Calculated properties

* YTa3N6 (P21/m), holes: r2SCAN+SOC (remark: The undoped crystal's own electrons and holes change the coefficient by 10 μV/K or more up to 10¹⁹ per cm³ at 900 K, and the second set's often at heavier doping and lower temperature too. Those values hang on the gap, and on giving electrons and holes the same relaxation time. r2SCAN usually makes a gap too narrow. HSE06 gives these bands a gap of 1.29 eV) highest power factor over relaxation time (with a coefficient of at least 100 microvolt per K, 300 K) 8.8 ×10¹⁰ W/(m K² s)
* rhombohedral ScBi₃S₆ (R3̄), positive charge carriers (holes): r2SCAN+SOC (remark: The undoped crystal's own electrons and holes change the coefficient by 10 μV/K or more up to 10¹⁸ per cm³ at 900 K, and the second set's often at heavier doping and lower temperature too. Those values hang on the gap, and on giving electrons and holes the same relaxation time. r2SCAN usually makes a gap too narrow. HSE06 gives these bands a gap of 1.78 eV) highest power factor over relaxation time (600 K) 29 ×10¹⁰ W/(m K² s), highest power factor over relaxation time (900 K) 32 ×10¹⁰ W/(m K² s)
* WSeS (P-3m1), electrons: r2SCAN+SOC (remark: The undoped crystal's own electrons and holes change the coefficient by 10 μV/K or more up to 10¹⁹ per cm³ at 900 K, and the second set's often at heavier doping and lower temperature too. Those values hang on the gap, and on giving electrons and holes the same relaxation time. r2SCAN usually makes a gap too narrow. HSE06 gives these bands a gap of 0.96 eV) highest power factor over relaxation time (300 K) 8.5 ×10¹⁰ W/(m K² s), highest power factor over relaxation time (600 K) 19 ×10¹⁰ W/(m K² s), highest power factor over relaxation time (900 K) 33 ×10¹⁰ W/(m K² s)
* β-InSe, n-type conduction: r2SCAN+SOC highest power factor over relaxation time (with a coefficient of at least 100 microvolt per K, 600 K) 3.8 ×10¹⁰ W/(m K² s), highest power factor over relaxation time (with a coefficient of at least 100 microvolt per K, 900 K) 8.2 ×10¹⁰ W/(m K² s)
* β-K₂Te₂, n-type conduction: r2SCAN+SOC (remark: The undoped crystal's own electrons and holes change the coefficient by 10 μV/K or more up to 10¹⁸ per cm³ at 900 K, and the second set's often at heavier doping and lower temperature too. Those values hang on the gap, and on giving electrons and holes the same relaxation time. r2SCAN usually makes a gap too narrow. HSE06 gives these bands a gap of 1.19 eV) highest power factor over relaxation time (600 K) 11 ×10¹⁰ W/(m K² s), highest power factor over relaxation time (900 K) 21 ×10¹⁰ W/(m K² s)
* trigonal Mo₂Te₃Se (P3m1), n-type conduction: HSE06+SOC highest power factor over relaxation time (with a coefficient of at least 100 microvolt per K, 300 K) 16 ×10¹⁰ W/(m K² s)
* triclinic Ag₂Te₄O₁₁ (P1̄), n-type conduction: r2SCAN+SOC highest power factor over relaxation time (300 K) 8.7 ×10¹⁰ W/(m K² s), highest power factor over relaxation time (600 K) 15 ×10¹⁰ W/(m K² s), highest power factor over relaxation time (900 K) 16 ×10¹⁰ W/(m K² s)
* trigonal Ge₂Sb₂Se₅ (P3̄m1), positive charge carriers (holes): r2SCAN+SOC (remark: The undoped crystal's own electrons and holes change the coefficient by 10 μV/K or more up to 10²⁰ per cm³ at 300 K, up to 10²⁰ at 600 K and up to 10²⁰ at 900 K, and the second set's often at heavier doping and lower temperature too. Those values, of which some even have their sign reversed, hang on the overlap, and on giving electrons and holes the same relaxation time. r2SCAN can close a real gap. HSE06 gives these bands no gap) highest power factor over relaxation time (900 K) 5.6 ×10¹⁰ W/(m K² s)
* monoclinic C₈H₇CuO₂S (Pc), positive charge carriers (holes): HSE06+SOC highest power factor over relaxation time (300 K) 4.0 ×10¹⁰ W/(m K² s), highest power factor over relaxation time (600 K) 7.6 ×10¹⁰ W/(m K² s), highest power factor over relaxation time (900 K) 11 ×10¹⁰ W/(m K² s)
* orthorhombic AlBa₃Sb₃ (Cmce), n-type conduction: r2SCAN+SOC (remark: The undoped crystal's own electrons and holes change the coefficient by 10 μV/K or more up to 10¹⁸ per cm³ at 600 K and up to 10¹⁹ at 900 K, and the second set's often at heavier doping and lower temperature too. Those values hang on the gap, and on giving electrons and holes the same relaxation time. r2SCAN usually makes a gap too narrow. HSE06 gives these bands a gap of 0.80 eV) highest power factor over relaxation time (300 K) 4.1 ×10¹⁰ W/(m K² s), highest power factor over relaxation time (600 K) 11 ×10¹⁰ W/(m K² s), highest power factor over relaxation time (900 K) 19 ×10¹⁰ W/(m K² s)
* Y2Ti4O11 (C2/c), holes: r2SCAN+SOC (remark: The holes are so heavy that they may hop rather than move in bands, which the calculation assumes) highest power factor over relaxation time (300 K) 11 ×10¹⁰ W/(m K² s), highest power factor over relaxation time (600 K) 16 ×10¹⁰ W/(m K² s), highest power factor over relaxation time (900 K) 17 ×10¹⁰ W/(m K² s)
* hexagonal MoW₃Te₈ (P6̄m2), positive charge carriers (holes): r2SCAN+SOC (remark: The undoped crystal's own electrons and holes change the coefficient by 10 μV/K or more up to 10¹⁸ per cm³ at 600 K and up to 10¹⁹ at 900 K, and the second set's often at heavier doping and lower temperature too. Those values hang on the gap, and on giving electrons and holes the same relaxation time. r2SCAN usually makes a gap too narrow) highest power factor over relaxation time (300 K) 5.4 ×10¹⁰ W/(m K² s), highest power factor over relaxation time (600 K) 12 ×10¹⁰ W/(m K² s), highest power factor over relaxation time (900 K) 23 ×10¹⁰ W/(m K² s)
* monoclinic La₂Te₄O₁₁ (C2/c), positive charge carriers (holes): r2SCAN+SOC highest power factor over relaxation time (300 K) 5.1 ×10¹⁰ W/(m K² s), highest power factor over relaxation time (600 K) 8.2 ×10¹⁰ W/(m K² s), highest power factor over relaxation time (900 K) 10 ×10¹⁰ W/(m K² s)
* chalcostibite-type CuSbSe₂, positive charge carriers (holes): r2SCAN+SOC (remark: The undoped crystal's own electrons and holes change the coefficient by 10 μV/K or more up to 10¹⁸ per cm³ at 600 K and up to 10²⁰ at 900 K, and the second set's often at heavier doping and lower temperature too. Those values, of which some even have their sign reversed, hang on the gap, and on giving electrons and holes the same relaxation time. r2SCAN usually makes a gap too narrow) highest power factor over relaxation time (with a coefficient of at least 100 microvolt per K, 300 K) 11 ×10¹⁰ W/(m K² s)
* beta-SnLi₂O₃, positive charge carriers (holes): r2SCAN+SOC highest power factor over relaxation time (600 K) 51 ×10¹⁰ W/(m K² s), highest power factor over relaxation time (900 K) 52 ×10¹⁰ W/(m K² s)
* trigonal Bi₄Mg₅Sr (P3̄m1), positive charge carriers (holes): HSE06+SOC highest power factor over relaxation time (900 K) 14 ×10¹⁰ W/(m K² s)
* orthorhombic SnSr₂S₃F₂ (Pnma), n-type conduction: r2SCAN+SOC highest power factor over relaxation time (300 K) 3.5 ×10¹⁰ W/(m K² s), highest power factor over relaxation time (600 K) 8.6 ×10¹⁰ W/(m K² s), highest power factor over relaxation time (900 K) 13 ×10¹⁰ W/(m K² s)
* half-Heusler SnCoV, n-type conduction: HSE06+SOC highest power factor over relaxation time (300 K) 14 ×10¹⁰ W/(m K² s), highest power factor over relaxation time (600 K) 38 ×10¹⁰ W/(m K² s), highest power factor over relaxation time (900 K) 59 ×10¹⁰ W/(m K² s)
* rocksalt LaN, positive charge carriers (holes): HSE06+SOC highest power factor over relaxation time (300 K) 21 ×10¹⁰ W/(m K² s), highest power factor over relaxation time (600 K) 69 ×10¹⁰ W/(m K² s), highest power factor over relaxation time (900 K) 130 ×10¹⁰ W/(m K² s)
* Hg5Te4S (R3m), holes: r2SCAN+SOC (remark: The undoped crystal's own electrons and holes change the coefficient by 10 μV/K or more up to 10¹⁹ per cm³ at 300 K, up to 10²⁰ at 600 K and up to 10²⁰ at 900 K, and the second set's often at heavier doping and lower temperature too. Those values, of which some even have their sign reversed, hang on the gap, and on giving electrons and holes the same relaxation time. r2SCAN usually makes a gap too narrow) highest power factor over relaxation time (300 K) 3.1 ×10¹⁰ W/(m K² s), highest power factor over relaxation time (600 K) 9.2 ×10¹⁰ W/(m K² s), highest power factor over relaxation time (900 K) 16 ×10¹⁰ W/(m K² s)
* monoclinic AuCsCl₄ (C2/c), n-type conduction: r2SCAN+SOC highest power factor over relaxation time (600 K) 17 ×10¹⁰ W/(m K² s), highest power factor over relaxation time (900 K) 16 ×10¹⁰ W/(m K² s)
* orthorhombic NiScSi₃ (Cmmm), positive charge carriers (holes): r2SCAN+SOC (remark: The undoped crystal's own electrons and holes change the coefficient by 10 μV/K or more up to 10²¹ per cm³ at 300 K, up to 10²¹ at 600 K and up to 10²¹ at 900 K, and the second set's often at heavier doping and lower temperature too. Those values hang on the overlap, and on giving electrons and holes the same relaxation time) highest power factor over relaxation time (600 K) 0.90 ×10¹⁰ W/(m K² s), highest power factor over relaxation time (900 K) 2.7 ×10¹⁰ W/(m K² s)
* orthorhombic AlLiSe₂ (Pna2₁), n-type conduction: HSE06+SOC highest power factor over relaxation time (900 K) 58 ×10¹⁰ W/(m K² s)
* WMo2Te6 (P3m1), holes: HSE06+SOC highest power factor over relaxation time (300 K) 3.4 ×10¹⁰ W/(m K² s), highest power factor over relaxation time (600 K) 11 ×10¹⁰ W/(m K² s), highest power factor over relaxation time (900 K) 20 ×10¹⁰ W/(m K² s)